Calculations on a surface O atom (bonded to 2 Ti, and to Si of the adsorbate; 0.1 Å above the adsorbate-free surface's top heavy atom) beside reacted SiF4 (split into F3Si (on O and Ti) and F (on Ti)) on pristine (101) facet of anatase TiO₂ (coverage 0.86 per nm²) with r2SCAN+rVV10 (remark: other products may be lower) yield a minimum O–Ti bond length of 2.03 Å, a longest O-Ti bond distance of 2.13 Å and a distance from surface O to the bonded Si atom of the adsorbate of 1.60 Å.